Crystal & Space group & Case & Functional & Remark & Result \\
\hline
orthorhombic InMgCa(001) & Pnma & slab thickness = 13.1 Å & r²SCAN & - & surface energy 0.83 J/m2 \\
Nb6Mo5Cu & Immm & (001) surface, 6.7 Å film & HSE06 & - & density of states within about 0.2 eV of the Fermi level 0.807 states/eV per atom \\
monoclinic ordered Mg₀.₅Cd₀.₅S₀.₅Te₀.₂₅Se₀.₂₅ & Pm & - & GGA-PBEsol & - & bulk modulus 51 GPa \\
tetragonal AuLaBa₂(110) & P4mm & slab thickness = 13.8 Å & r²SCAN & - & surface energy 0.44 J/m2 \\
tetragonal AuAgFr₂Cl₆ & I4/mmm & neutral Agᵢ, cell size N_atoms = 30 & r²SCAN & doubtful & calculated widest gap near the Fermi level 1.531 eV \\
cubic IrFe₄Cr & F4̄3m & Co_Ir, substituted fraction x = 1/4 & HSE06 & - & density of states within about 0.4 eV of the Fermi level 0.493 states/eV per atom; spin polarisation near the Fermi level -17.42 %; net spin moment of the cell 65.78 μB; largest spin moment on one atom 3.588 μB \\
monoclinic ordered PbS₀.₂Se₀.₄Te₀.₄(010) & C2/m & slab thickness = 4.4 Å & r²SCAN & - & mean distance to the nearest neighbour 2.858 Å; distance between the film's outermost nuclei 2.405 Å; shortest distance between two atoms 2.729 Å \\
rhombohedral TaCa₃O₆ & R3̄ & neutral V_O (site 1 of 2), 40 atoms per supercell, pure elements as reference & r²SCAN & - & defect formation energy -0.58 eV \\
cubic SnPdMgLi(110) & F4̄3m & slab thickness = 6.8 Å & GGA-PBEsol & - & surface energy 0.98 J/m2 \\
cubic PdRuP(110) & F4̄3m & slab thickness = 9.8 Å & r²SCAN & - & surface energy 1.66 J/m2 \\
monoclinic WNb₂Si₄Ge₂ & C2 & - & r²SCAN & - & density 7.891 g/cm³; mean distance to the nearest neighbour 2.564 Å; lattice constant a 4.782 Å; lattice constant b 8.359 Å; lattice constant c 6.604 Å; β of the conventional cell 90.16 ° \\
CdGa2SnAs4 & I-42m & Sc substituting for Sn, 1 in 5 & r²SCAN & doubtful & substitution energy -1.05 eV \\